## amorphous Ga-Zn oxide (Ga:Zn = 1:1), O atom (bonded to 1 Ga and 3 Zn at 1.91 to 2.19 Å), defect-free, quenched sample 2
HSE06 on r2SCAN geometries results
remark: such values missed their lab check; a learned potential made the glass
C_Q (e²qQ/h) of ¹⁷O: 4.79 MHz

## GaN (wurtzite), Be content 8.33% and Si content 8.33% of cation sites, σ = 0, single SQS configuration, Ga40Be4Si4N48
r2SCAN+rVV10 results
remark: not checked against measurements
static k value perpendicular to the c-axis at fixed strain: 9.68
ε∥(0) for E ∥ c at fixed strain: 10.90

## amorphous HfO2 film with Ti3AlC(001) top and bottom electrodes, O atom (bonded to 1 Al at 1.87 Å and 2 Hf at 2.10 to 2.11 Å; bonded to the added Al; 2.0 Å into the amorphous HfO2 from the electrode's outer plane) at Al on Ti's site (in the electrode's outer plane) in a stack
r2SCAN results
remark: one small model of the interface; the stack's own moments are left out
Bader charge on O in the ground state: -1.53 e
change in the atom's electron count on creating its core hole, for bands within about 1 eV of the Fermi level: 0.00

## zinc-blende GaP in F-43m, #216, O substituting for P complexed with Zn substituting for Ga, net magnetization 1 μB (q = -1), 0 μB (q = -2)
DD-r2SCAN results
remark: one charge is never the lowest (negative U); the pair isn't bound at some charges; such values missed their lab check
reorganisation energy λ for q = -1, starting at the q = -2 equilibrium geometry: 1.24 eV
reorganisation energy λ for q = -2, starting at the q = -1 equilibrium geometry: 0.45 eV

## amorphous InGaZnO_x (In/Ga/Zn molar ratio 1/1/2), O atom (bonded to 1 Ga and 2 Zn at 1.83 to 1.97 Å), defect-free, melt-quenched sample 2
r2SCAN results
remark: such values missed their lab check; a learned potential made the glass
C_Q (e²qQ/h) of ¹⁷O: 5.17 MHz
quadrupole asymmetry parameter η: 0.03

## gaseous NiH2⁺, doublet, rearranged, cation of: nickel dihydride
ωB97X-D3(BJ) results
shortest Ni–H interatomic distance: 1.798 Å
H–Ni–H angle: 25 °

## the aqueous cleavage of the Si-N bond of Si(NH2)3-NHSiH3 (a cluster model of silicon nitride) by HF with acetic acid, 3 further explicit waters, etchant at 1 mol/L, its parts already together, associative path
ωB97M-V/C-PCM//B3LYP-D4 results
remark: this method missed its lab check
G_rel of the reactant complex (RC) at 25 °C, with the infinitely separated reactants set to zero: 0.6 kJ/mol
free energy of the Si–F bond-forming transition state TS1 relative to the isolated reactants at 25 °C: 14.1 kJ/mol
relative free energy ΔG of the adduct IM1 at 25 °C (separated reactants taken as zero): -43.3 kJ/mol
Gibbs free energy change from the isolated reactants to the second transition state (hydrogen transfer) at 25 °C: -25.4 kJ/mol
G(INT2, adduct) − G(separated reactants) at 25 °C: -33.9 kJ/mol
ΔG(separated reactants → Si-N cleavage TS3) at 25 °C: -12.2 kJ/mol

## amorphous InGaZnO4 of low density (5.53 g/cm³), Ga atom (bonded to 4 O and 1 H; to 4 O without the defect; 1.96 Å from the defect) at interstitial H (charge -1; as H on metal; nearest metals Zn at 1.6 Å, Ga at 2.0 Å, Zn at 3.0 Å, Zn at 3.1 Å and In at 3.2 Å)
r2SCAN results
remark: not checked against measurements; a learned potential made the glass; usually not the lowest form at this charge; without the cell's charged background, about 0.2 eV higher per unit of positive charge; with the core hole its sign may differ
initial-state contribution to the Ga 1s binding energy shift from the average over Ga atoms in the defect-free film: 0.15 eV
initial-state ΔBE(Ga 1s) vs. the same atom without the defect: -0.13 eV

## adsorbed SiCl4 on clean TiC(100), non-dissociative adsorption, θ = 0.82 nm⁻²
r2SCAN+rVV10 results
adsorbate net charge from Bader analysis: -0.10 e
adsorbate-induced work function change: 0.53 eV

## transition state for the gas-phase ligand-exchange reaction Rh(CH2CHCH2)3 + Al(CH3)2Cl → Rh(CH2CHCH2)2Cl + Al(CH2CHCH2)(CH3)2, elementary reaction 1 of 2 in the spin-singlet route
ωB97X-D3(BJ) results
imaginary-mode wavenumber (magnitude): 103 cm^-1
Hirshfeld fragment charge (first reactant): 0.38 e

## beta-Si3N4 in P6_3/m, #176, interstitial H complexed with interstitial O, charge +1, C1 symmetry, local vibrational mode: the 2nd highest of 2, a bend or wag of H across its bond to O
PBEsol at r2SCAN's lattice results
mode frequency (harmonic): 1305 cm^-1

## In-Zn-O in the amorphous phase (In:Zn at. ratio 5:1), O atom (bonded to 3 In and 1 Zn; 3.58 Å from the defect) at interstitial H (charge -1; as a hydroxyl; nearest metals In at 2.4 Å, In at 2.7 Å, In at 2.7 Å, In at 2.7 Å and In at 2.8 Å)
HSE06 on r2SCAN geometries results
remark: such values missed their lab check; a learned potential made the glass; it may ionize in a larger cell; metals trap two of the electrons, and in HSE06 such forms are almost never as stable as charge +1
C_Q (e²qQ/h) of ¹⁷O: -2.87 MHz